Simulation summary

- tetragonal Ta2La3N6 [I4/mmm]: r2SCAN highest phonon frequency 889 cm-1, mean phonon frequency 303 cm-1, Debye temperature of the mean phonon frequency 581 K, widest phonon gap 26 cm-1, zero point energy 56.3 meV/atom, isochoric specific heat at 298 K 0.258 J/(g K)
- BaBi2Al4O12 [I4/m]: r2SCAN highest phonon frequency 776 cm-1, highest longitudinal phonon frequency at gamma 769 cm-1, mean phonon frequency 405 cm-1, Debye temperature of the mean phonon frequency 777 K, widest phonon gap 0 cm-1, zero point energy 75.4 meV/atom
- tetragonal SnGaAgS4 [I-4]: r2SCAN+rVV10 highest phonon frequency 380 cm-1, highest longitudinal phonon frequency at gamma 380 cm-1, mean phonon frequency 200 cm-1, Debye temperature of the mean phonon frequency 385 K, widest phonon gap 69 cm-1, zero point energy 37.3 meV/atom
- trigonal Mg2K2Si2O7 [P-31m]: r2SCAN highest phonon frequency 1017 cm-1, highest longitudinal phonon frequency at gamma 1017 cm-1, mean phonon frequency 426 cm-1, Debye temperature of the mean phonon frequency 816 K, widest phonon gap 152 cm-1, zero point energy 79.2 meV/atom
- tetragonal Al3La4O10 [I4/mmm]: r2SCAN (remark: has imaginary modes; may be too low, without LO-TO splitting) highest phonon frequency 782 cm-1
- cubic Al3InAs4 [P-43m]: r2SCAN highest phonon frequency 382 cm-1, highest longitudinal phonon frequency at gamma 382 cm-1, mean phonon frequency 215 cm-1, Debye temperature of the mean phonon frequency 412 K, widest phonon gap 71 cm-1, zero point energy 39.9 meV/atom
- Sr6TeSe2S3 [C2/m]: r2SCAN+rVV10 highest phonon frequency 265 cm-1, highest longitudinal phonon frequency at gamma 264 cm-1, mean phonon frequency 136 cm-1, Debye temperature of the mean phonon frequency 260 K, widest phonon gap 0 cm-1, zero point energy 25.2 meV/atom
- IrO2 [P42/mnm]: r2SCAN (remark: may be too low, without LO-TO splitting) highest phonon frequency 775 cm-1
- AgRuTeO6 [P-31c]: r2SCAN (remark: may be too low, without LO-TO splitting) highest phonon frequency 660 cm-1
- fluorite-type CoF2: r2SCAN+U highest phonon frequency 475 cm-1, mean phonon frequency 271 cm-1, Debye temperature of the mean phonon frequency 521 K, widest phonon gap 0 cm-1, zero point energy 50.5 meV/atom, isochoric specific heat at 298 K 0.660 J/(g K) [experimental value: CoF2 (rutile, P42/mnm): Debye temperature 422.5 K (298 K, from elastic constants, from Hill average sound velocities at room temperature, ultrasonic pulse)]
- TlHCO2 [Pnna]: r2SCAN highest phonon frequency 2932 cm-1, highest longitudinal phonon frequency at gamma 2932 cm-1, mean phonon frequency 671 cm-1, Debye temperature of the mean phonon frequency 1287 K, widest phonon gap 1299 cm-1, zero point energy 124.7 meV/atom
- Ag3Bi3SnS8 [R-3m]: r2SCAN highest phonon frequency 278 cm-1, mean phonon frequency 140 cm-1, Debye temperature of the mean phonon frequency 269 K, widest phonon gap 0 cm-1, zero point energy 26.0 meV/atom, isochoric specific heat at 298 K 0.269 J/(g K)
- orthorhombic Ni4Sc3Si4 [Immm]: r2SCAN highest phonon frequency 417 cm-1, mean phonon frequency 248 cm-1, Debye temperature of the mean phonon frequency 475 K, widest phonon gap 0 cm-1, zero point energy 46.1 meV/atom, isochoric specific heat at 298 K 0.500 J/(g K)
- aluminogermanate sodalite Al3Li4Ge3O12I: r2SCAN highest phonon frequency 920 cm-1, mean phonon frequency 425 cm-1, Debye temperature of the mean phonon frequency 815 K, widest phonon gap 74 cm-1, zero point energy 79.0 meV/atom, isochoric specific heat at 298 K 0.622 J/(g K)
- changchengite (IrBiS): r2SCAN highest phonon frequency 330 cm-1, mean phonon frequency 185 cm-1, Debye temperature of the mean phonon frequency 355 K, widest phonon gap 92 cm-1, zero point energy 34.4 meV/atom, isochoric specific heat at 298 K 0.160 J/(g K)
- rhombohedral TiSc2CoO6 [R3]: r2SCAN+U highest phonon frequency 735 cm-1, highest longitudinal phonon frequency at gamma 718 cm-1, mean phonon frequency 366 cm-1, Debye temperature of the mean phonon frequency 702 K, widest phonon gap 10 cm-1, zero point energy 68.1 meV/atom
- rhombohedral Ru3Nb2Ge2 [R3m]: r2SCAN (remark: may be too low, without LO-TO splitting) highest phonon frequency 310 cm-1
- Sc5Sn3 [P63/mcm]: r2SCAN highest phonon frequency 281 cm-1, mean phonon frequency 160 cm-1, Debye temperature of the mean phonon frequency 306 K, widest phonon gap 8 cm-1, zero point energy 29.7 meV/atom, isochoric specific heat at 298 K 0.325 J/(g K)
- Mg3ZnO4 [Pm-3m]: r2SCAN highest phonon frequency 675 cm-1, highest longitudinal phonon frequency at gamma 675 cm-1, mean phonon frequency 366 cm-1, Debye temperature of the mean phonon frequency 702 K, widest phonon gap 0 cm-1, zero point energy 68.1 meV/atom
- trigonal Nb3SeBr7 [P3m1]: r2SCAN+rVV10 highest phonon frequency 334 cm-1, highest longitudinal phonon frequency at gamma 333 cm-1, mean phonon frequency 159 cm-1, Debye temperature of the mean phonon frequency 304 K, widest phonon gap 31 cm-1, zero point energy 29.5 meV/atom
- defect chalcopyrite Ga2CdS4 [I-4]: r2SCAN highest phonon frequency 390 cm-1, highest longitudinal phonon frequency at gamma 390 cm-1, mean phonon frequency 216 cm-1, Debye temperature of the mean phonon frequency 414 K, widest phonon gap 34 cm-1, zero point energy 40.1 meV/atom [experimental value: Ga2CdS4 (phase not stated): Debye temperature 373 K (80 K, calorimetric, effective value from heat capacity at the stated temperature)]
- RbSmP4O12 [C2/c]: r2SCAN highest phonon frequency 1353 cm-1, mean phonon frequency 504 cm-1, Debye temperature of the mean phonon frequency 967 K, widest phonon gap 101 cm-1, zero point energy 93.7 meV/atom, isochoric specific heat at 298 K 0.525 J/(g K)
- tetragonal In2Ra3O5Cl2 [I4/mmm]: r2SCAN highest phonon frequency 712 cm-1, highest longitudinal phonon frequency at gamma 712 cm-1, mean phonon frequency 209 cm-1, Debye temperature of the mean phonon frequency 401 K, widest phonon gap 87 cm-1, zero point energy 38.9 meV/atom
- hexagonal V3Ca5O13 [P63/m]: r2SCAN highest phonon frequency 950 cm-1, mean phonon frequency 363 cm-1, Debye temperature of the mean phonon frequency 697 K, widest phonon gap 326 cm-1, zero point energy 67.6 meV/atom, isochoric specific heat at 298 K 0.711 J/(g K)
- Zn2Fe(PO4)2 [P-1]: r2SCAN+U highest phonon frequency 1291 cm-1, highest longitudinal phonon frequency at gamma 1285 cm-1, mean phonon frequency 457 cm-1, Debye temperature of the mean phonon frequency 877 K, widest phonon gap 302 cm-1, zero point energy 85.1 meV/atom
- triclinic FeAg3F8 [P1]: r2SCAN+U (remark: has imaginary modes; may be too low, without LO-TO splitting) highest phonon frequency 538 cm-1
- hexagonal Mn3SbTe3 [P63/m]: r2SCAN+rVV10 highest phonon frequency 211 cm-1, mean phonon frequency 119 cm-1, Debye temperature of the mean phonon frequency 228 K, widest phonon gap 33 cm-1, zero point energy 22.1 meV/atom, isochoric specific heat at 298 K 0.253 J/(g K)
- orthorhombic ZnMg2Sb2 [Ibam]: r2SCAN (remark: may be too low, without LO-TO splitting) highest phonon frequency 246 cm-1
- monoclinic MoTiZrO6 [Pc]: r2SCAN+U highest phonon frequency 784 cm-1, mean phonon frequency 366 cm-1, Debye temperature of the mean phonon frequency 703 K, widest phonon gap 47 cm-1, zero point energy 68.1 meV/atom, isochoric specific heat at 298 K 0.515 J/(g K)
- cubic FeCo2S4 [Fd-3m]: r2SCAN (remark: may be too low, without LO-TO splitting) highest phonon frequency 399 cm-1
- orthorhombic perovskite CuSeO3: r2SCAN highest phonon frequency 832 cm-1, highest longitudinal phonon frequency at gamma 832 cm-1, mean phonon frequency 351 cm-1, Debye temperature of the mean phonon frequency 674 K, widest phonon gap 72 cm-1, zero point energy 65.3 meV/atom
- tetragonal Ca2Ba2SbAsO [I4mm]: r2SCAN+rVV10 highest phonon frequency 376 cm-1, highest longitudinal phonon frequency at gamma 343 cm-1, mean phonon frequency 151 cm-1, Debye temperature of the mean phonon frequency 289 K, widest phonon gap 0 cm-1, zero point energy 28.0 meV/atom